{"formula": "orthorhombic intermetallic TaVPt6", "sg": "No. 65", "case": "+0.8% biaxial strain in the (001) plane", "xc": "PET-OMat-S (machine-learned potential)", "lowest zone-center optical phonon frequency (negative if imaginary) [1/cm]": 47.65}
{"formula": "Pd5Sn7", "sg": "I4mm", "case": "-1.5% uniaxial strain along [100]", "xc": "PET-OMat-S (machine-learned potential)", "lowest zone-center optical phonon frequency (negative if imaginary) [1/cm]": 51.81}